Calculations on intermetallic Mg2NiAu8 (space group Immm) with r2SCAN meta-GGA yield an absorptive part ε2 of the interband dielectric function averaged from 800 to 2500 nm of 50.
Calculations on intermetallic HfPd8Al2 (space group Immm) with r2SCAN meta-GGA yield an absorptive part ε2 of the interband dielectric function averaged from 800 to 2500 nm of 31.
With r2SCAN meta-GGA, we obtain for TiNb3C2As2 (space group P3m1) an absorptive part ε2 of the interband dielectric function averaged from 800 to 2500 nm of 31.
Calculations on intermetallic Ag8AuZn2 (space group C2/m) with r2SCAN meta-GGA yield an absorptive part ε2 of the interband dielectric function averaged from 800 to 2500 nm of 22.
Calculations on intermetallic Mg3Pd3In (space group R-3m) with r2SCAN meta-GGA yield an absorptive part ε2 of the interband dielectric function averaged from 800 to 2500 nm of 43.
With r2SCAN meta-GGA, we obtain for zirconium nickel germanide (ZrNiGe2) (space group P4/nmm) an absorptive part ε2 of the interband dielectric function averaged from 800 to 2500 nm of 40.
Calculations on intermetallic V4MoRu (space group P4/mmm) with r2SCAN meta-GGA yield an absorptive part ε2 of the interband dielectric function averaged from 800 to 2500 nm of 49.
With r2SCAN meta-GGA, we obtain for NbGe2 (space group P6222) an absorptive part ε2 of the interband dielectric function averaged from 800 to 2500 nm of 24.